the gas-phase reaction Ba(OEt)2 → BaH(OEt) + MeCHO was studied in r2SCAN-D4//PBE0-D3(BJ) (remark: not checked against measurements), where its ΔH(298 K) of reaction equals 232.3 kJ/mol.
the gas-phase reaction AlHCl2 → AlCl + HCl was studied in r2SCAN-D4//PBE0-D3(BJ) (remark: the same calculation in ωB97M-V missed its lab check), where its enthalpy change for the reaction at 298 K equals 233.3 kJ/mol.
Within ωB97M-V//ωB97X-D3(BJ), the homogeneous gas reaction in which WF₆ and AlI₃ swap ligands to yield WF₅I and AlFI₂ (remark: not checked against measurements) is found to have a molar reaction enthalpy ΔrH at T = 298 K of 33.1 kJ/mol, a ΔGr at 1 bar and 100 °C of 22.5 kJ/mol, a ΔGr at 1 bar and 200 °C of 19.6 kJ/mol, a ΔGr at 1 bar and 300 °C of 16.6 kJ/mol and a ΔGr at 1 bar and 400 °C of 13.6 kJ/mol.
Within PW6B95-D3(BJ)//ωB97X-D3(BJ), the homogeneous gas reaction in which SiCl₄ and Si₂H₆ swap ligands to yield SiHCl₃ and SiH₃SiH₂Cl (remark: not checked against measurements) is found to have a molar reaction enthalpy ΔrH at T = 298 K of 1.1 kJ/mol.
Within ωB97M-V//ωB97X-D3(BJ), the gas-phase reaction MoO2Br2 + Si(NH2)4 → MoO2(NHSi(NH2)3)Br + HBr (second reactant: a molecular model of an amino group; surface modeled: silicon nitride) (remark: not checked against measurements; the pair has a much lower bound form, so the molecule may stay on the site instead; the new group bends back onto the metal, which a surface may not allow) is found to have a molar reaction enthalpy ΔrH at T = 298 K of 3.8 kJ/mol, a ΔGr at 1 bar and 100 °C of 13.7 kJ/mol, a ΔGr at 1 bar and 200 °C of 16.9 kJ/mol, a ΔGr at 1 bar and 300 °C of 20.1 kJ/mol and a ΔGr at 1 bar and 400 °C of 23.3 kJ/mol.
the gas-phase reaction Al(CH3CH(CH3)O)Cl2 → AlCl2 + CH3CH(CH3)O was studied in PBE0-D3(BJ) (remark: not checked against measurements), where its enthalpy change for the reaction at 298 K equals 447.7 kJ/mol and its reaction entropy change, ΔSr, at 298 K and 1 bar equals 183 J/(mol K).
Within ωB97M-V//PBE0-D3(BJ) in PySCF, the gas-phase reaction GeH3(nPr) → GeH4 + propene (remark: not checked against measurements) is found to have a ΔH(298 K) of reaction of 101.0 kJ/mol.
Within RPBE//PBE0-D3(BJ), the gas-phase reaction AlCpCl2 → AlCpCl + Cl (remark: not checked against measurements) is found to have an enthalpy change for the reaction at 298 K of 423.3 kJ/mol.
the gas-phase reaction Ir(hfac)(C2H4)2 + H2 → IrH(C2H4)2 + Hhfac (hfac: hexafluoroacetylacetonato) was studied in ωB97M-V//PBE0-D3(BJ) (remark: not checked against measurements), where its ΔH(298 K) of reaction equals 151.0 kJ/mol, its Gibbs free energy of reaction at 298 K and 1 bar equals 122 kJ/mol, its Gibbs free energy of reaction at 500 K and 1 bar equals 101 kJ/mol and its Gibbs free energy of reaction at 700 K and 1 bar equals 81 kJ/mol.
Within PBE0-D3(BJ), the gas-phase reaction SiH3OCH(CH3)2 → CH3C(CH3)O + SiH4 (remark: not checked against measurements) is found to have an enthalpy change for the reaction at 298 K of 131.1 kJ/mol and a reaction entropy change, ΔSr, at 298 K and 1 bar of 141 J/(mol K).
Within PW6B95-D3(BJ)//ωB97X-D3(BJ), the vapor-phase conversion of CoCl₂ and CH₃ into CoCl and CH₃Cl by an abstraction mechanism (remark: the same calculation in ωB97M-V missed its lab check on transition metals' reaction enthalpies) is found to have a molar reaction enthalpy ΔrH at T = 298 K of 40.0 kJ/mol.
the gas-phase reaction Rh2Cl2(PF3)4 → Rh2Cl2(PF3)3 + PF3 was studied in CCSD(T)//PBE0-D3(BJ) (remark: not checked against measurements), where its enthalpy change for the reaction at 298 K equals 217.0 kJ/mol.
Within PBE0-D3(BJ)//ωB97X-D3(BJ), the gas-phase protolysis MoO2I2 + CH3OH → MoO2(CH3O)I + HI (remark: the same calculation in ωB97M-V missed its lab check on transition metals' reaction enthalpies) is found to have a molar reaction enthalpy ΔrH at T = 298 K of 11.8 kJ/mol.
Within PBE0-D3(BJ), the gas-phase reaction La(NMe2)3 → LaH(NMe2)2 + MeN=CH2 (remark: not checked against measurements) is found to have a ΔH(298 K) of reaction of 200.0 kJ/mol and a ΔS(298 K, 1 bar) for the reaction of 178 J/(mol K).
Within PW6B95-D3(BJ)//ωB97X-D3(BJ), the gas-phase ligand exchange AlF3 + Si2H6 → AlHF2 + SiH3SiH2F (remark: not checked against measurements) is found to have a molar reaction enthalpy ΔrH at T = 298 K of 47.1 kJ/mol.
the gas-phase reaction B(OtBu)3 + NH3 → B(NH2)(OtBu)2 + tBuOH was studied in PBE0-D3(BJ) (remark: not checked against measurements), where its ΔH(298 K) of reaction equals 34.9 kJ/mol and its ΔS(298 K, 1 bar) for the reaction equals 51 J/(mol K).
the gas-phase ligand exchange Cu(dmap)2 + BH3 → CuH(dmap) + BH2OCH(CH2N(CH3)2)(CH3) (dmap: 1-dimethylamino-2-propoxide) was studied in r2SCAN-D4//ωB97X-D3(BJ) (remark: not checked against measurements), where its molar reaction enthalpy ΔrH at T = 298 K equals -50.9 kJ/mol.
Within PBE0-D3(BJ), the gas-phase reaction GaCl2(StBu) → GaCl2(SH) + Me2C=CH2 (remark: not checked against measurements) is found to have a ΔH(298 K) of reaction of 85.0 kJ/mol and a ΔS(298 K, 1 bar) for the reaction of 190 J/(mol K).
the gas-phase reaction Al(CH3CH(CH2)CH3)2(acac) → Al(CH3CH(CH2)CH3)(acac)(CH3) + CH3CHCH2 (acac: acetylacetonate) was studied in CCSD(T)//PBE0-D3(BJ) (remark: not checked against measurements), where its enthalpy change for the reaction at 298 K equals 78.2 kJ/mol.
the gas-phase reaction SiH3(NiPr2) → SiH2 + HNiPr2 was studied in r2SCAN-D4//PBE0-D3(BJ) (remark: not checked against measurements), where its ΔH(298 K) of reaction equals 278.6 kJ/mol.
the homogeneous gas reaction in which MoF₆ and BH₃ swap ligands to yield MoHF₅ and BH₂F was studied in PBE0-D3(BJ)//ωB97X-D3(BJ) (remark: not checked against measurements), where its molar reaction enthalpy ΔrH at T = 298 K equals -34.4 kJ/mol.
the gas-phase reaction Te(NEtMe)2 → Te(NHMe)(NEtMe) + C2H4 was studied in ωB97M(2)//PBE0-D3(BJ) (remark: not checked against measurements), where its ΔH(298 K) of reaction equals 82.5 kJ/mol.
the gas-phase reaction Sc(Me-amd)Cp2 → ScCp2 + Me-amd (Me-amd: N,N'-dimethylacetamidinate) was studied in RPBE//PBE0-D3(BJ) (remark: not checked against measurements), where its enthalpy change for the reaction at 298 K equals 343.6 kJ/mol.
Within PBE0-D3(BJ)//ωB97X-D3(BJ), the homogeneous gas reaction in which TiI₄ and SiH₂Cl₂ swap ligands to yield TiHI₃ and SiHCl₂I (remark: not checked against measurements) is found to have a molar reaction enthalpy ΔrH at T = 298 K of 97.1 kJ/mol.